First-principles data

Within DFT-LDA, monoclinic Zn3SeTeS [#9] (remark: doubtful: it includes the strain energy of another functional's geometry) is found to have an E_f of -0.63 eV/atom.
Within HSE06 hybrid DFT, Ga4AlPAs4 [R3m] is found to have an E_f of -0.50 eV/atom.
Within DFT (PBEsol), orthorhombic Sn2HfGeO8 [#35] is found to have an E_f of -2.14 eV/atom.
Within DFT (PBEsol), NbNiCd [F-43m] is found to have an E_f of 0.25 eV/atom.
Heusler InNi2Zr [#225] was studied in PET-OMat-S (machine-learned potential), where its E_f equals -0.43 eV/atom.
delafossite CuYO2 [#166] was studied in r2SCAN meta-GGA, where its E_f equals -2.64 eV/atom.
Within optB86b-vdW, monoclinic LuY2La3Se3S3 [#8] (remark: doubtful: it includes the strain energy of another functional's geometry) is found to have an E_f of -2.10 eV/atom.
Within MS-PBEl, orthorhombic niobium nickel silicide Nb2NiSi2 [#71] is found to have an E_f of -0.70 eV/atom.
Within DFT (PBEsol), triclinic ScRbC2S2O4 [#2] is found to have an E_f of -1.59 eV/atom.
orthorhombic tantalum niobium nitride TaNbN2 [#51] was studied in MS-B86bl, where its E_f equals -0.97 eV/atom.
Within DFT-LDA, monoclinic Zn2Pb3STe4 [#8] (remark: doubtful: it includes the strain energy of another functional's geometry) is found to have an E_f of -0.23 eV/atom.
CaLaSe2 [R-3m] was studied in HSE06 hybrid DFT (remark: doubtful: it includes the strain energy of another functional's geometry), where its E_f equals -2.15 eV/atom.
Within TM, MgYPt2 [Fm-3m] is found to have an E_f of -0.87 eV/atom.
As measured, BaF2 (Fm-3m) has a formation enthalpy of -1208 kJ/mol (298 K). Within DFT (PBEsol), hexagonal barium fluoride [#194] is found to have an E_f of -3.81 eV/atom.
trigonal Hg4Sn2Se5Te [#156] was studied in r2SCAN meta-GGA, where its E_f equals -0.18 eV/atom.
trigonal TiSi2C3 [#156] was studied in TM, where its E_f equals -0.18 eV/atom.
PbPtWO6 [P312] was studied in HSE06 hybrid DFT, where its E_f equals -1.35 eV/atom.
tetragonal scandium indium nitride ScInN2 [#129] was studied in HSE06 hybrid DFT, where its E_f equals -0.89 eV/atom.
rhombohedral Ba8NiPt3 intermetallic [#166] was studied in r2SCAN meta-GGA, where its E_f equals -0.52 eV/atom.
cubic sodium silver hafnium sulfide NaAg3HfS4 [#215] was studied in MACE-MPA-0 (machine-learned potential), where its E_f equals -0.76 eV/atom.
tetragonal Ti5SiMo2Ru4 [#139] was studied in r2SCAN meta-GGA, where its E_f equals -0.60 eV/atom.
monoclinic Pd2Cu3 intermetallic [#12] was studied in r2SCAN meta-GGA, where its E_f equals -0.11 eV/atom.
Within RPA@r2SCAN, rhombohedral AlInPAs [#160] is found to have an E_f of -0.51 eV/atom.
Within DFT (PBEsol), Mg3Cd3Zn2O8 [P4mm] is found to have an E_f of -1.70 eV/atom.
cubic MgIrAgIn intermetallic [#216] was studied in r2SCAN meta-GGA, where its E_f equals -0.23 eV/atom.
Within r2SCAN meta-GGA, tetragonal zirconium cobalt silicide ZrCo2Si2 [#139] is found to have an E_f of -0.76 eV/atom.
tetragonal TaRhAuMn intermetallic [#119] was studied in DFT (PBEsol), where its E_f equals -0.23 eV/atom.
Within r2SCAN meta-GGA, CsBe4P2As [P4/mmm] is found to have an E_f of -0.41 eV/atom.
Within r2SCAN meta-GGA, rhombohedral cadmium mercury zinc sulfide Cd3Hg2Zn2S7 [#160] is found to have an E_f of -0.67 eV/atom.
Within MACE-MPA-0 (machine-learned potential), tetragonal HgNaSbTe4 [#82] (remark: doubtful: it relaxed to a cell whose proportions differ from the given one's by over 8%) is found to have an E_f of -0.17 eV/atom.
trigonal Mn3TaGe2C2 [#156] was studied in AM05 (remark: doubtful: it includes the strain energy of another functional's geometry), where its E_f equals -0.20 eV/atom.
hexagonal ScYCTe [#186] was studied in r2SCAN meta-GGA, where its E_f equals -1.08 eV/atom.